DFT results

Calculations on triclinic HgZn₂(PO₄)₂ (space group P-1) with HSE06, on the structure from r²SCAN yield an electronic permittivity in HSE06 of 2.58.
With HSE06, on the structure from r²SCAN, we obtain for rhombohedral ZnHfF₆ (space group R-3) an electronic permittivity in HSE06 of 2.11.
With HSE06, on the structure from r²SCAN, we obtain for rhombohedral RbNaTa₂O₆ (space group R3m) an electronic permittivity in HSE06 of 4.38.
Calculations on BiScO3 (space group R3c) with HSE06, on the structure from r²SCAN yield an electronic permittivity in HSE06 of 5.09.
With HSE06, on the structure from r²SCAN, we obtain for half-Heusler LiZnAs (space group F-43m) an electronic permittivity in HSE06 of 9.66.
Calculations on rhombohedral calcium silicofluoride (space group R-3) with HSE06, on the structure from r²SCAN yield an electronic permittivity in HSE06 of 1.85.
With HSE06, on the structure from r²SCAN, we obtain for monoclinic calcium chlorite (space group C2/m) an electronic permittivity in HSE06 of 2.87.
Calculations on avogadrite (KBF4) (space group Pnma) with HSE06, on the structure from r²SCAN+rVV10 yield an electronic permittivity in HSE06 of 1.82.
With HSE06, on the structure from r²SCAN, we obtain for tetragonal Cs₂HgF₄ (space group I4/mmm) an electronic permittivity in HSE06 of 2.42.
Calculations on monoclinic lithium metavanadate (space group C2/m) with HSE06, on the structure from r²SCAN+rVV10 yield an electronic permittivity in HSE06 of 3.96.
Calculations on tetragonal tantalum orthoborate (space group I4₁/amd) with HSE06, on the structure from r²SCAN yield an electronic permittivity in HSE06 of 4.48.
Calculations on Na3TlF6 (space group R3) with HSE06, on the structure from r²SCAN yield an electronic permittivity in HSE06 of 2.01.
With HSE06, on the structure from r²SCAN, we obtain for rhombohedral aurous cyanide (space group R3m) an electronic permittivity in HSE06 of 3.53.
Calculations on CsTaB2O6 (space group Pmn21) with HSE06, on the structure from r²SCAN yield an electronic permittivity in HSE06 of 3.07.
Calculations on tetragonal Ba₂ZrS₄ (space group I4/mmm) with HSE06, on the structure from r²SCAN+rVV10 yield an electronic permittivity in HSE06 of 6.02.
With HSE06, on the structure from r²SCAN, we obtain for rhombohedral LiBi(CO₃)₂ (space group R-3) an electronic permittivity in HSE06 of 3.49.